How well do first-principles methods describe NdRhIn (P-62m)?

### Density
| source | value | notes |
|---|---|---|
| r2SCAN | 8.95 g/cm³ | calculated |
| measured | 9.1 g/cm³ | Fe2P type |